Computed values

r2SCAN+SOC gives Al at the Ge position (AlGe) in tetragonal MgYGe (space group I4/mmm) (substituted fraction x = 1/10) an average DOS within approximately ±0.4 eV of the Fermi level of 0.356 states/eV per atom.
r2SCAN meta-GGA gives a (001) slab of tetragonal Fe2Al (space group I41/amd) (11.2 Å slab) a surface formation energy of 1.82 J/m2.